| compound | space group | functional | remark | formation energy from the elements [eV atom⁻¹] | measured |
|---|---|---|---|---|---|
| YSbTeSe | R3m | SevenNet-l3i5 (machine-learned potential) | - | -0.75 | - |
| Br2 Cd1 I2 Zn1 | #25 | PET-OMAD-S+D3(BJ) (machine-learned potential) | - | -0.92 | - |
| Al1 Co2 Cu1 O4 | #12 | GGA-PBE | - | -0.98 | - |
| ZrGe3O8 | Pm | SevenNet-0 (machine-learned potential) | - | -1.98 | - |
| As2 Sn2 Sr1 | #166 | r2SCAN meta-GGA | - | -0.64 | - |
| Pd1 S2 Sn1 | #74 | r2SCAN meta-GGA | - | -0.44 | - |
| Ag3 B1 Y1 | #221 | PET-OMat-S (machine-learned potential) | - | 0.11 | - |
| As1 In1 O4 | #152 | GGA-PBE | doubtful: it includes the strain energy of another functional's geometry | -1.26 | As1 In1 O4 (phase not stated): formation enthalpy = -233.8 kcal/mol (298 K) |
| Cs2 Pt1 S4 Sn2 | #69 | r2SCAN meta-GGA | - | -0.65 | - |
| C7 Sn1 | #25 | GGA-PBE | - | 1.05 | - |
| Br1 Mg2 P1 | #187 | rev-vdW-DF2 | - | -0.34 | - |
| PtNi3Si4 | R3 | r2SCAN meta-GGA | doubtful: it includes the strain energy of another functional's geometry | -0.30 | - |
| Hf1 Si4 V2 Zr1 | #47 | GGA-PBE | doubtful: it includes the strain energy of another functional's geometry | -0.33 | - |
| VNBr | P-3m1 | PBE+D3(BJ) | - | -0.30 | - |
| Ba2Bi2O5 | P21/c | GGA-PBEsol | - | -2.00 | - |
| Co1 La2 S6 Ti1 | #225 | GGA-PBEsol | - | -1.42 | - |